Compound	Space group	Theory	Result
AgBiS2	I41/amd	r2SCAN shifted to the HSE06 gap	calculated onset above band gap 0.04 eV; onset of direct absorption at 10 per μm 0.99 eV; direct absorption at 589 nm 32 per μm; efficiency of an ideal solar cell 0.5 μm thick by direct absorption 26.3 %
Cs2UBr5F	Cm	r2SCAN+U	effective density of valence states at 300 K 3.7e+20 per cm³; distance to the next valence band of its spin 0.05 eV; distance to the valence top of the other spin 1.08 eV